First-principles data

Formula & Space group & System & Theory & Remark & Result \\
\hline
cubic TiRhCuSn & F-43m & (110) surface plane, 6.6 Å thin film & HSE & doubtful: it includes the strain energy of another functional's geometry & surface energy γ 1.6 J m⁻² \\
Ba3Nb2S7 & I4/mmm & neutral S interstitial, 24-atom cell, from the pure elements & GGA-PBEsol & - & formation energy E_f 0.6 eV \\
monoclinic Mg2Si2PAs3 & C2 & Se-on-P substitution (Se_P), sublattice concentration 1/4 & r²SCAN & - & ΔE_sub 0.7 eV \\
cubic MgLa2Al & Fm-3m & (110) surface plane, 13.5 Å thin film & HSE & - & D(E) averaged from about 0.2 eV below to about 0.2 eV above EF 0.739 states/eV per atom \\
rhombohedral MgSn2As2 & R-3m & - & GGA-PBEsol & - & V/N 24 Å³ per atom \\
triclinic Nb4NiPdS8 & P-1 & - & optPBE-vdW & doubtful: it includes the strain energy of another functional's geometry & alloy formation enthalpy from the C2/m parent compounds Nb2PdS4 and Nb2NiS4 7.944 meV atom⁻¹ \\
tetragonal Sc2AuAg3 & P4mm & In-on-Ag substitution (In_Ag) (next to 5 Ag and 5 Sc), sublattice concentration 1/12 & HSE & - & D(E) averaged from about 0.4 eV below to about 0.4 eV above EF 0.252 states/eV per atom \\
tetragonal In4Sn2GaBi & P-4m2 & - & PBEsol+D3 & doubtful: it includes the strain energy of another functional's geometry & alloy formation enthalpy from the P4/mmm parent compounds In6GaBi and Sn6GaBi 0.041 meV atom⁻¹ \\
monoclinic Hf3ZrPt4Ga2Bi2 & C2 & - & GGA-PBEsol & - & theoretical electronic band gap 0.9 eV \\
AuCu2InSn4 & P-3m1 & - & vdW-DF-cx & - & D(E) averaged from about 0.4 eV below to about 0.4 eV above EF 0.416 states/eV per atom \\
cubic Ti2Ir6B & Fm-3m & vanadium-on-Ti substitution, sublattice concentration 1/8 & optB88-vdW & - & D(E) averaged from about 0.4 eV below to about 0.4 eV above EF 0.506 states/eV per atom \\
tetragonal PdTl2Br4Cl2 & I4/mmm & - & r²SCAN & - & V/N 29 Å³ per atom \\